Relaxed structures from a DFT study of Mg on Hf's site in HfZrO4 (P-1)

They can include metastable forms and reference structures, such as a clean host or a free molecule. Learned potentials proposed many of the starting structures, and made any amorphous part.

A periodic cell (Hf11MgO48Zr12, charge +2), relaxed in HSE06 with forces of up to 0.24 eV/Å left:
72
Lattice="-6.0065 5.1987 -5.2178 -6.0416 -5.2094 -5.2139 -3.3502 0.0228 10.493" pbc="T T T"
O -8.6 -0.753 -7.176
Zr -10.337 0.166 -6.597
Hf -7.419 -2.337 -6.304
Hf -7.389 2.789 -6.275
O -9.099 1.72 -6.038
O -10.973 -1.252 -5.263
O -6.265 -3.859 -5.214
O -6.245 1.325 -5.09
O -11.382 1.285 -5.016
O -8.206 -1.616 -4.486
O -8.103 3.535 -4.42
Hf -9.833 -2.814 -4.097
Mg -4.897 -2.528 -4.071
Hf -9.783 2.432 -4.099
Zr -6.929 -0.192 -3.69
Zr -12.041 -0.147 -3.63
O -8.627 0.937 -3.348
O -10.573 -1.339 -2.652
O -5.259 3.909 -2.715
O -5.423 -1.245 -2.649
O -5.653 -3.868 -2.475
O -5.825 1.411 -2.465
O -10.949 1.34 -2.401
O -7.74 -0.966 -1.835
O -2.545 -0.87 -1.828
O -7.589 4.317 -1.814
O -12.926 -0.936 -1.708
Zr -9.329 0.228 -1.482
Zr -4.269 0.224 -1.508
Hf -6.441 -2.365 -1.077
Hf -6.456 2.81 -1.048
O -3.091 1.78 -0.805
O -8.1 -3.573 -0.671
O -8.138 1.731 -0.712
O -12.954 1.031 -0.444
O -9.977 -1.299 -0.066
O -4.898 -1.259 -0.075
O -10.411 1.255 0.185
O -5.372 1.285 0.169
O -12.295 -1.718 0.842
O -7.228 -1.683 0.791
O -12.999 0.77 0.834
O -7.235 3.576 0.929
Hf -8.895 -2.839 1.133
Hf -8.886 2.384 1.175
Zr -10.98 -0.272 1.526
Zr -0.821 -0.148 1.523
Zr -6.031 -0.233 1.566
O -7.718 0.887 1.894
O -2.514 0.982 1.862
O -7.685 -4.15 2.131
O -4.425 -1.338 2.548
O -9.554 -1.352 2.551
O -9.611 3.877 2.557
O -10.178 -3.826 2.71
O -10.054 1.342 2.782
O -4.869 1.317 2.762
O -6.792 -0.988 3.463
Zr -8.794 -4.983 3.715
Zr -3.274 0.221 3.718
Zr -8.465 0.233 3.793
Hf -5.464 -2.345 4.202
Hf -5.484 2.721 4.209
O -7.262 1.763 4.456
O -3.993 -1.275 5.142
O -9.224 -1.178 5.152
O -9.156 3.978 5.183
O -4.447 1.254 5.346
O -6.367 -1.833 6.007
Hf -8.033 2.446 6.372
Zr -5.27 -0.275 6.744
O -6.917 0.868 7.032
